Compound; Symmetry; Case; Method; Result
reactant complex of the gas-phase protolysis MoO2(acac)2 + N2H4 → MoO2(NH2NH)(acac) + Hacac; -; "singlet; Hacac: acetylacetone (enol), acac: acetylacetonate"; ωB97X-D3(BJ); "d(Mo–O) for the bond broken by the reaction 1.99 Å; Mayer bond order of the Mo–O bond broken in the reaction 1.03; d(H–N) for the bond broken by the reaction 1.01 Å; Mayer bond order of the H–N bond broken in the reaction 0.99; r_Mo–N (bond formed during the reaction) 3.93 Å; Mayer bond order (MBO) of the Mo–N bond created during the reaction 0.00"
2nd TS of Mo-O scission in MoO3 wet etching (etchant HF, water solvent, cluster model MoO2(OH)-OMoO2OH); -; "6 further explicit waters, etchant at 1 mol/L, a path on which the metal first binds the new group; at this point: H transfer"; B3LYP-D4/C-PCM; "interatomic distance r(Mo-O) for the bond to the departing group 2.428 Å; modulus of the imaginary frequency ωi 169 1/cm"
Ru; P6_3/mmc; Mo_Ru-O_i pair, 96-site supercell; r2SCAN; Mo–O separation in the most stable configuration found 1.92 Å
intermediate of the MoO2(OH)-OMoO2OH + HF reaction (MoO3 cluster model, Mo–O cleavage, in water); -; "2 further explicit waters, etchant at 1 mol/L, a path on which the metal first binds the new group; at this point: with the bond whole and a new group other than water on the metal"; B3LYP-D4/C-PCM; "interatomic distance r(Mo-O) for the bond to the departing group 1.936 Å; molybdenum–fluorine distance in the new bond 1.917 Å; entering group–reaction centre–leaving group bond angle 150 deg"
gas-phase protolysis Mo((CH3)3CN)2Cl2 + CH3OH → Mo((CH3)3CN)2(CH3O)Cl + HCl; -; -; ωB97X-D3(BJ); "r(Mo–O) for the bond formed in the first product 1.88 Å; Mo-O Mayer BO (bond formed, product 1) 0.88; net atomic charge of Mo in the first product by Hirshfeld partitioning 0.76 e; distance between the newly bonded H and Cl atoms in the second product 1.28 Å; Mayer bond order between the newly bonded H and Cl atoms in the second product 0.99"